Relaxed structures from a DFT study of the C vacancy at the Si core of the Frank partial of vacancy type in SiC (P63mc)

They can include metastable forms and reference structures, such as a clean host or a free molecule. Learned potentials proposed many of the starting structures, and made any amorphous part.

The defect in the dipole's cell (C359Si360, charge -1, net moment 1 μB), relaxed in r2SCAN:
719
Lattice="15.9459 -19.0004 0.0069 16.0182 19.0004 0.1043 0 0 12.3107" pbc="T T T"
Si 21.267 -10.878 0.05
C 15.936 -9.071 0.032
C 14.192 -6.489 0.047
C 21.254 -8.989 0.06
Si 19.475 -8.428 0.052
Si 24.797 -8.023 0.08
C 19.481 -6.541 0.07
C 24.797 -6.15 0.085
Si 15.978 -5.929 0.063
Si 21.237 -5.852 0.079
Si 26.51 -5.229 0.094
C 16.024 -4.059 0.091
C 21.251 -3.985 0.095
C 10.705 -3.711 0.062
Si 17.788 -3.435 0.094
Si 12.545 -3.337 0.093
Si 22.986 -3.275 0.104
C 26.468 -3.287 0.104
C 17.862 -1.563 0.115
C 23.133 -1.368 0.114
Si 16.124 -0.932 0.132
Si 21.314 -0.904 0.098
C 28.027 -0.241 0.096
C 21.158 0.916 0.092
Si 19.47 1.555 0.119
C 8.988 2.867 0.117
C 14.288 3.413 0.143
C 19.475 3.426 0.101
Si 10.732 3.751 0.145
Si 16.029 4.059 0.124
C 10.689 5.61 0.111
Si 7.121 5.752 0.068
C 16.009 5.933 0.103
Si 12.458 6.382 0.109
Si 17.772 6.57 0.091
C 7.13 7.66 0.07
C 12.467 8.262 0.094
Si 10.66 8.694 0.09
Si 15.992 9.081 0.085
C 10.661 10.576 0.08
Si 14.174 11.561 0.078
C 12.685 -1.511 0.168
Si 10.976 -0.869 0.222
C 16.114 0.933 0.153
Si 14.382 1.552 0.182
C 11.038 0.92 0.279
Si 9.219 1.025 0.391
Si 6.356 0.229 1.228
C 7.997 -3.322 1.409
Si 4.459 -2.307 1.43
C 4.496 -0.358 1.358
C 16.796 -16.749 1.489
C 18.626 -14.197 1.529
C 13.255 -14.019 1.518
Si 15.046 -13.477 1.527
C 15.05 -11.562 1.549
C 9.731 -11.116 1.523
Si 13.286 -10.828 1.543
C 7.945 -8.398 1.503
Si 11.512 -8.154 1.541
C 6.165 -5.68 1.482
Si 7.969 -5.231 1.465
C 2.631 -2.902 1.463
Si 0.801 0.327 1.454
Si 22.159 1.49 1.529
C 6.352 2.287 1.484
Si 2.673 2.88 1.482
Si 20.412 -13.514 1.553
C 20.405 -11.584 1.579
Si 18.611 -10.993 1.566
C 18.599 -9.094 1.583
C 13.265 -8.934 1.558
C 23.926 -8.738 1.613
Si 16.83 -8.455 1.578
Si 22.122 -8.292 1.603
C 16.841 -6.567 1.599
C 22.122 -6.421 1.616
C 11.516 -6.27 1.556
Si 18.606 -5.934 1.61
Si 13.336 -5.834 1.588
Si 23.872 -5.673 1.622
C 18.638 -4.063 1.63
C 13.392 -3.984 1.628
C 23.852 -3.84 1.636
Si 15.177 -3.418 1.635
Si 20.388 -3.401 1.636
Si 9.815 -3.013 1.605
Si 25.476 -2.853 1.647
C 29.114 -2.923 1.613
C 30.914 -0.3 1.588
C 27.429 2.581 1.578
Si 29.228 3.054 1.595
Si 8.038 3.311 1.631
C 22.098 3.338 1.598
Si 23.896 3.725 1.561
Si 18.641 4.053 1.646
C 8.032 5.223 1.618
C 23.941 5.596 1.6
C 18.641 5.93 1.632
Si 25.753 5.978 1.612
Si 9.778 6.105 1.643
Si 15.125 6.54 1.641
Si 20.42 6.497 1.62
C 9.799 7.989 1.63
Si 7.984 8.383 1.611
C 15.122 8.427 1.627
C 20.419 8.383 1.613
Si 23.996 8.707 1.612
Si 13.329 8.95 1.63
Si 18.658 9.073 1.616
C 13.318 10.851 1.619
C 18.643 10.973 1.607
Si 11.509 11.317 1.617
Si 22.203 11.406 1.603
Si 16.86 11.634 1.611
C 11.494 13.235 1.615
C 16.843 13.557 1.601
Si 13.218 14.101 1.611
Si 18.64 14.172 1.589
Si 14.977 16.761 1.591
C 15.268 -1.554 1.671
C 20.474 -1.541 1.652
Si 13.543 -0.914 1.703
Si 18.719 -0.935 1.657
Si 27.277 0.633 1.714
C 13.559 0.928 1.732
C 18.685 0.928 1.683
Si 16.951 1.563 1.692
C 11.676 3.325 1.695
C 16.891 3.44 1.664
Si 13.407 3.994 1.679
C 13.37 5.846 1.65
C 9.946 -1.18 1.791
Si 24.072 -0.933 1.755
Si 11.823 1.509 1.792
C 8.761 -0.07 2.041
C 7.282 -0.563 2.611
Si 25.042 0.953 2.83
Si 7.18 -2.514 2.904
Si 3.572 0.306 2.933
C 14.067 -16.684 3.033
Si 15.89 -16.092 3.036
Si 8.846 -7.86 3.042
C 8.831 -5.957 3.021
Si 5.313 -4.952 3.014
C 5.347 -3.006 2.978
C 1.73 -0.323 2.981
C 3.594 2.239 3.012
Si 5.409 2.91 3.033
C 24.721 2.881 3.032
C 15.926 -14.167 3.061
Si 17.721 -13.552 3.072
Si 12.383 -13.311 3.06
C 17.723 -11.633 3.099
C 12.381 -11.394 3.077
Si 15.947 -10.966 3.094
Si 21.268 -10.879 3.126
Si 10.634 -10.584 3.066
C 15.937 -9.072 3.111
C 21.253 -8.991 3.134
C 10.599 -8.688 3.073
Si 14.177 -8.368 3.102
Si 19.472 -8.433 3.129
C 14.192 -6.49 3.124
C 19.475 -6.549 3.147
Si 15.978 -5.93 3.141
Si 10.658 -5.577 3.094
C 10.705 -3.711 3.14
Si 30.011 0.358 3.144
Si 26.559 3.297 3.124
C 5.388 4.875 3.084
Si 7.121 5.752 3.146
Si 23.087 6.294 3.135
C 7.13 7.66 3.147
C 23.081 8.18 3.146
Si 21.327 8.942 3.148
C 21.306 10.837 3.142
Si 19.541 11.581 3.143
C 14.149 13.501 3.149
C 19.53 13.503 3.13
Si 15.931 14.191 3.14
C 15.91 16.12 3.129
Si 17.732 16.752 3.107
Si 24.799 -8.027 3.152
C 24.8 -6.155 3.157
Si 21.228 -5.868 3.157
Si 26.517 -5.233 3.157
C 16.023 -4.06 3.169
C 21.235 -4.012 3.172
Si 17.787 -3.437 3.173
Si 12.544 -3.338 3.17
Si 22.971 -3.337 3.186
C 26.49 -3.295 3.161
Si 28.181 -2.315 3.159
C 17.86 -1.565 3.194
C 12.684 -1.512 3.245
C 23.078 -1.488 3.236
Si 16.124 -0.935 3.209
Si 21.338 -0.922 3.202
C 28.172 -0.266 3.178
C 16.113 0.93 3.228
C 21.391 0.916 3.184
Si 19.595 1.547 3.195
C 8.987 2.867 3.195
C 14.29 3.413 3.22
C 19.503 3.415 3.178
Si 10.731 3.75 3.223
Si 21.267 3.956 3.163
Si 16.031 4.058 3.201
C 26.597 5.22 3.155
C 10.689 5.61 3.188
C 21.285 5.826 3.151
C 16.009 5.933 3.18
Si 12.457 6.382 3.186
Si 17.772 6.569 3.169
C 12.468 8.261 3.171
C 17.768 8.462 3.157
Si 10.661 8.692 3.167
Si 15.993 9.081 3.162
C 10.663 10.574 3.155
C 15.975 10.984 3.152
Si 14.175 11.56 3.155
Si 10.975 -0.869 3.299
Si 14.382 1.552 3.258
C 11.037 0.92 3.356
Si 9.219 1.025 3.469
Si 6.356 0.229 4.306
C 4.496 -0.358 4.437
Si 7.969 -5.231 4.543
C 7.997 -3.322 4.487
C 2.631 -2.902 4.542
Si 4.459 -2.307 4.508
Si 0.808 0.325 4.539
C 16.798 -16.75 4.569
C 18.626 -14.197 4.607
C 13.242 -14.041 4.595
Si 15.038 -13.488 4.603
Si 20.412 -13.515 4.631
C 15.046 -11.569 4.626
C 9.73 -11.119 4.602
Si 18.611 -10.994 4.645
Si 13.286 -10.828 4.619
C 13.266 -8.935 4.633
C 7.945 -8.399 4.579
Si 11.512 -8.155 4.617
C 11.516 -6.271 4.633
C 6.164 -5.681 4.559
C 25.376 0.365 4.614
C 6.352 2.287 4.562
Si 2.673 2.88 4.561
Si 23.902 3.691 4.621
C 23.947 5.578 4.648
C 20.406 -11.585 4.657
C 18.599 -9.096 4.662
C 23.927 -8.741 4.69
Si 16.83 -8.456 4.656
Si 22.118 -8.304 4.681
C 16.84 -6.567 4.677
C 22.114 -6.441 4.694
Si 18.606 -5.936 4.688
Si 13.335 -5.835 4.665
Si 23.864 -5.718 4.704
C 18.637 -4.065 4.708
C 13.392 -3.985 4.705
C 23.838 -3.912 4.714
Si 15.176 -3.418 4.712
Si 20.387 -3.402 4.712
Si 9.815 -3.013 4.682
Si 25.482 -2.974 4.709
C 29.122 -2.93 4.695
C 15.267 -1.555 4.748
C 20.465 -1.542 4.733
Si 24.208 -1.114 4.705
Si 18.719 -0.935 4.734
C 30.934 -0.302 4.677
Si 27.259 0.494 4.699
C 18.71 0.928 4.729
Si 16.967 1.562 4.748
C 27.391 2.502 4.67
Si 29.203 3.022 4.68
Si 8.038 3.311 4.709
C 22.102 3.328 4.705
C 16.897 3.439 4.735
Si 18.649 4.047 4.72
C 8.032 5.223 4.696
C 13.37 5.846 4.727
C 18.644 5.926 4.704
Si 25.755 5.975 4.691
Si 9.779 6.104 4.72
Si 15.125 6.54 4.717
Si 20.424 6.49 4.691
C 9.8 7.988 4.707
Si 7.985 8.382 4.689
C 15.122 8.427 4.704
C 20.42 8.378 4.686
Si 23.997 8.705 4.685
Si 13.329 8.95 4.707
Si 18.659 9.071 4.692
C 13.318 10.85 4.696
C 18.644 10.972 4.684
Si 11.509 11.314 4.693
Si 22.204 11.406 4.679
Si 16.86 11.634 4.689
C 11.493 13.233 4.69
C 16.843 13.556 4.68
Si 13.22 14.097 4.689
Si 18.64 14.172 4.667
Si 14.985 16.759 4.673
Si 13.543 -0.915 4.78
C 13.558 0.927 4.806
Si 22.211 1.47 4.84
C 11.675 3.324 4.771
Si 13.407 3.994 4.755
C 9.946 -1.18 4.868
Si 11.822 1.509 4.868
C 8.76 -0.07 5.119
C 7.282 -0.564 5.689
Si 7.18 -2.514 5.982
Si 3.572 0.305 6.014
Si 24.458 1.236 6.048
C 14.058 -16.693 6.114
Si 15.883 -16.097 6.113
C 15.921 -14.171 6.138
Si 17.718 -13.554 6.149
Si 12.386 -13.304 6.136
Si 10.637 -10.582 6.142
C 10.6 -8.686 6.149
Si 8.846 -7.859 6.118
C 8.831 -5.957 6.098
Si 5.313 -4.952 6.092
C 5.346 -3.006 6.056
C 1.732 -0.324 6.064
C 3.594 2.239 6.09
Si 5.408 2.91 6.111
C 17.721 -11.635 6.177
C 12.387 -11.388 6.155
Si 15.945 -10.969 6.17
Si 21.267 -10.882 6.205
C 15.936 -9.074 6.188
C 21.253 -8.996 6.215
Si 14.177 -8.369 6.179
Si 19.473 -8.433 6.207
Si 24.801 -8.036 6.235
C 14.192 -6.49 6.202
C 19.477 -6.547 6.225
C 24.802 -6.17 6.242
Si 15.978 -5.93 6.218
Si 21.233 -5.863 6.232
Si 10.658 -5.577 6.171
Si 26.519 -5.251 6.241
C 16.023 -4.06 6.247
C 21.244 -4 6.247
C 10.705 -3.711 6.218
Si 17.787 -3.436 6.249
Si 12.544 -3.338 6.248
Si 22.986 -3.318 6.247
C 26.492 -3.324 6.245
Si 28.169 -2.326 6.235
C 28.119 -0.278 6.235
Si 29.988 0.353 6.218
C 24.723 3.068 6.171
Si 26.554 3.304 6.208
Si 21.259 3.966 6.242
C 5.388 4.874 6.163
C 26.611 5.235 6.229
Si 7.121 5.751 6.224
C 21.28 5.834 6.228
Si 23.086 6.29 6.201
Si 17.773 6.568 6.242
C 7.131 7.659 6.225
C 23.082 8.178 6.217
C 12.47 8.259 6.249
C 17.769 8.462 6.233
Si 10.662 8.69 6.245
Si 21.327 8.941 6.222
Si 15.993 9.08 6.239
C 10.666 10.571 6.233
C 21.306 10.837 6.218
C 15.975 10.984 6.23
Si 14.175 11.559 6.234
Si 19.541 11.581 6.22
C 14.148 13.499 6.229
C 19.529 13.503 6.208
Si 15.93 14.19 6.22
C 15.91 16.118 6.211
Si 17.733 16.751 6.188
C 17.858 -1.564 6.27
C 12.684 -1.512 6.322
C 23.142 -1.428 6.253
Si 16.123 -0.934 6.285
Si 21.343 -0.909 6.271
C 16.12 0.932 6.292
C 21.235 0.911 6.319
Si 19.528 1.545 6.289
Si 14.385 1.552 6.328
C 8.987 2.867 6.272
C 14.29 3.413 6.294
C 19.491 3.418 6.259
Si 10.731 3.751 6.3
Si 16.031 4.057 6.274
C 10.689 5.61 6.266
C 16.009 5.932 6.255
Si 12.458 6.381 6.264
Si 10.975 -0.869 6.377
C 11.037 0.92 6.433
Si 9.218 1.025 6.546
Si 6.356 0.229 7.385
C 4.497 -0.358 7.516
C 16.792 -16.752 7.647
C 6.164 -5.68 7.636
Si 7.969 -5.231 7.62
C 7.997 -3.322 7.565
C 2.631 -2.903 7.621
Si 4.458 -2.308 7.587
Si 0.796 0.324 7.617
C 25.295 0.45 7.647
C 6.352 2.287 7.64
Si 2.67 2.879 7.638
C 18.624 -14.199 7.685
C 13.241 -14.039 7.672
Si 15.036 -13.489 7.681
Si 20.41 -13.516 7.709
C 15.046 -11.57 7.704
C 20.405 -11.586 7.736
C 9.734 -11.108 7.679
Si 18.61 -10.994 7.723
Si 13.288 -10.826 7.697
C 18.598 -9.095 7.74
C 13.266 -8.932 7.712
Si 16.829 -8.456 7.734
C 7.944 -8.398 7.655
Si 11.512 -8.153 7.695
C 11.516 -6.27 7.711
Si 13.336 -5.834 7.743
Si 27.194 0.523 7.741
C 27.38 2.516 7.75
Si 23.884 3.773 7.716
C 23.939 5.63 7.742
Si 18.639 14.172 7.746
C 23.926 -8.742 7.771
Si 22.119 -8.302 7.759
C 16.84 -6.568 7.755
C 22.115 -6.436 7.771
Si 18.606 -5.935 7.765
Si 23.864 -5.705 7.778
C 18.638 -4.064 7.785
C 13.392 -3.984 7.783
C 23.838 -3.89 7.786
Si 15.176 -3.417 7.789
Si 20.389 -3.403 7.788
Si 9.815 -3.013 7.76
Si 25.483 -2.957 7.783
C 29.112 -2.93 7.775
C 15.267 -1.553 7.824
C 20.474 -1.548 7.804
Si 24.214 -1.079 7.766
Si 18.719 -0.935 7.808
C 30.908 -0.305 7.754
C 18.664 0.926 7.819
Si 16.94 1.563 7.832
Si 29.194 3.023 7.758
Si 8.039 3.311 7.787
C 11.675 3.325 7.848
C 22.094 3.35 7.782
C 16.886 3.441 7.813
Si 13.407 3.994 7.831
Si 18.637 4.054 7.794
C 8.032 5.223 7.774
C 13.371 5.846 7.805
C 18.64 5.932 7.781
Si 25.758 5.989 7.766
Si 9.779 6.104 7.798
Si 15.126 6.54 7.794
Si 20.419 6.502 7.764
C 9.8 7.988 7.786
Si 7.984 8.381 7.768
C 15.123 8.427 7.781
C 20.419 8.386 7.762
Si 23.996 8.707 7.76
Si 13.33 8.949 7.785
Si 18.658 9.074 7.769
C 13.319 10.849 7.775
C 18.642 10.974 7.762
Si 11.51 11.311 7.774
Si 22.203 11.407 7.756
Si 16.859 11.634 7.767
C 11.494 13.225 7.774
C 16.842 13.557 7.759
Si 13.217 14.097 7.769
Si 14.975 16.758 7.752
C 9.947 -1.18 7.946
Si 13.542 -0.914 7.856
C 13.559 0.928 7.88
Si 11.822 1.509 7.944
Si 22.195 1.483 7.862
C 8.762 -0.07 8.197
C 7.283 -0.563 8.767
C 5.347 -3.006 9.133
Si 7.181 -2.515 9.06
C 1.724 -0.325 9.141
Si 3.569 0.305 9.091
Si 24.447 1.261 9.129
C 14.049 -16.691 9.191
Si 15.878 -16.098 9.19
C 15.92 -14.172 9.216
Si 17.717 -13.555 9.227
Si 12.385 -13.301 9.213
C 12.388 -11.386 9.232
Si 15.944 -10.969 9.248
Si 10.638 -10.577 9.22
C 10.6 -8.683 9.228
Si 8.845 -7.86 9.196
C 8.83 -5.957 9.176
Si 10.658 -5.577 9.249
Si 5.313 -4.952 9.169
C 3.593 2.238 9.167
Si 5.408 2.909 9.188
C 5.388 4.874 9.24
C 17.721 -11.635 9.255
Si 21.267 -10.88 9.283
C 15.936 -9.073 9.266
C 21.253 -8.993 9.292
Si 14.177 -8.367 9.257
Si 19.473 -8.431 9.284
Si 24.798 -8.028 9.314
C 14.192 -6.489 9.28
C 19.478 -6.545 9.302
C 24.796 -6.157 9.322
Si 15.978 -5.929 9.296
Si 21.233 -5.861 9.31
Si 26.516 -5.247 9.32
C 16.023 -4.059 9.324
C 21.246 -3.999 9.324
C 10.705 -3.711 9.295
Si 17.788 -3.436 9.326
Si 12.545 -3.337 9.326
Si 22.983 -3.305 9.321
C 26.484 -3.32 9.324
Si 28.152 -2.317 9.312
C 17.857 -1.565 9.345
C 23.139 -1.414 9.323
Si 21.339 -0.906 9.339
C 28.056 -0.266 9.308
Si 29.956 0.356 9.293
C 24.707 3.094 9.251
Si 26.544 3.316 9.283
C 19.477 3.424 9.333
Si 21.237 3.991 9.304
C 26.608 5.244 9.307
C 10.689 5.61 9.344
Si 7.121 5.751 9.302
C 16.008 5.934 9.334
C 21.273 5.854 9.302
Si 23.075 6.321 9.283
Si 12.458 6.381 9.342
Si 17.771 6.572 9.321
C 7.13 7.659 9.303
C 23.078 8.198 9.298
C 12.469 8.26 9.327
C 17.769 8.465 9.311
Si 10.661 8.692 9.323
Si 21.323 8.949 9.301
Si 15.992 9.081 9.317
C 10.663 10.575 9.314
C 21.304 10.841 9.297
C 15.974 10.985 9.308
Si 14.174 11.561 9.312
Si 19.539 11.583 9.298
C 14.146 13.502 9.309
C 19.529 13.504 9.286
Si 15.928 14.191 9.298
C 15.904 16.12 9.289
Si 17.729 16.751 9.266
C 12.685 -1.511 9.4
Si 16.121 -0.933 9.362
C 16.101 0.932 9.374
C 21.22 0.917 9.361
Si 14.375 1.553 9.408
Si 19.503 1.551 9.353
C 8.988 2.867 9.35
C 14.286 3.413 9.373
Si 10.732 3.75 9.378
Si 16.026 4.06 9.352
Si 10.976 -0.869 9.455
C 11.04 0.92 9.511
Si 9.22 1.025 9.624
Si 6.356 0.229 10.461
C 7.997 -3.322 10.642
C 4.496 -0.358 10.592
C 16.793 -16.751 10.722
C 7.944 -8.397 10.736
C 6.164 -5.68 10.714
Si 7.969 -5.231 10.698
C 2.631 -2.903 10.697
Si 4.458 -2.308 10.663
Si 0.79 0.326 10.692
C 6.353 2.287 10.717
Si 2.671 2.879 10.715
C 18.624 -14.198 10.762
C 13.239 -14.038 10.75
Si 15.036 -13.488 10.759
Si 20.411 -13.515 10.787
C 15.045 -11.569 10.783
C 20.405 -11.584 10.813
C 9.733 -11.105 10.756
Si 18.611 -10.993 10.8
Si 13.287 -10.825 10.775
C 18.599 -9.093 10.817
C 13.266 -8.932 10.79
C 23.925 -8.738 10.849
Si 16.83 -8.455 10.811
Si 22.119 -8.296 10.837
Si 11.512 -8.153 10.774
C 16.841 -6.566 10.832
C 22.115 -6.429 10.85
C 11.516 -6.269 10.789
Si 18.607 -5.934 10.843
Si 13.336 -5.834 10.821
Si 9.815 -3.013 10.838
C 30.89 -0.301 10.829
C 25.24 0.469 10.78
Si 27.156 0.546 10.844
C 27.372 2.521 10.823
Si 29.192 3.025 10.834
C 22.068 3.387 10.843
Si 23.868 3.804 10.779
C 23.932 5.649 10.819
Si 25.757 5.994 10.843
Si 20.417 6.504 10.846
Si 7.984 8.383 10.845
C 20.419 8.388 10.843
Si 23.995 8.709 10.843
Si 18.657 9.075 10.848
C 18.642 10.975 10.84
Si 22.203 11.407 10.835
Si 16.859 11.635 10.844
C 16.843 13.557 10.835
Si 13.213 14.104 10.848
Si 18.64 14.172 10.823
Si 14.967 16.761 10.83
Si 23.859 -5.69 10.858
C 18.639 -4.063 10.863
C 13.393 -3.984 10.861
C 23.831 -3.869 10.87
Si 15.177 -3.417 10.868
Si 20.39 -3.402 10.864
Si 25.482 -2.948 10.863
C 29.102 -2.918 10.854
C 15.269 -1.552 10.904
C 20.469 -1.548 10.872
Si 24.203 -1.083 10.854
Si 13.544 -0.914 10.936
Si 18.713 -0.933 10.882
C 18.647 0.93 10.889
Si 22.07 1.531 10.894
Si 16.929 1.564 10.907
Si 8.039 3.311 10.864
C 11.676 3.325 10.928
C 16.883 3.442 10.892
Si 13.407 3.994 10.911
Si 18.632 4.058 10.872
C 8.032 5.223 10.852
C 13.371 5.846 10.884
C 18.639 5.934 10.861
Si 9.779 6.104 10.876
Si 15.126 6.54 10.873
C 9.799 7.989 10.863
C 15.122 8.428 10.86
Si 13.328 8.951 10.863
C 13.316 10.852 10.853
Si 11.507 11.318 10.854
C 11.489 13.238 10.857
C 9.947 -1.18 11.024
C 13.56 0.929 10.964
Si 11.823 1.509 11.025
C 8.762 -0.07 11.274
C 7.283 -0.563 11.844
Si 24.129 1.372 12.015
Si 7.18 -2.514 12.137
Si 5.313 -4.952 12.247
C 5.347 -3.006 12.211
C 1.727 -0.324 12.213
Si 3.57 0.306 12.166
C 3.593 2.239 12.244
C 14.06 -16.682 12.264
Si 15.887 -16.094 12.266
C 15.923 -14.168 12.293
Si 17.72 -13.553 12.304
Si 12.385 -13.3 12.292
C 17.722 -11.634 12.332
C 12.386 -11.386 12.309
Si 15.946 -10.966 12.325
Si 10.637 -10.579 12.299
C 10.599 -8.685 12.307
Si 14.177 -8.368 12.335
Si 8.846 -7.859 12.275
C 8.831 -5.957 12.255
Si 10.658 -5.576 12.328
Si 5.408 2.91 12.265
C 24.705 3.094 12.302
Si 26.547 3.315 12.349
C 5.388 4.874 12.317
Si 17.73 16.751 12.34
Si 28.145 -2.305 12.398
Si 29.959 0.369 12.378
Si 21.238 3.991 12.388
C 26.606 5.239 12.384
C 21.274 5.849 12.388
Si 23.08 6.305 12.375
C 23.081 8.187 12.383
C 17.769 8.464 12.391
Si 21.325 8.944 12.383
C 21.305 10.839 12.376
C 15.974 10.985 12.386
Si 19.54 11.582 12.376
C 14.148 13.502 12.383
C 19.53 13.504 12.363
Si 15.93 14.192 12.374
C 15.907 16.12 12.362
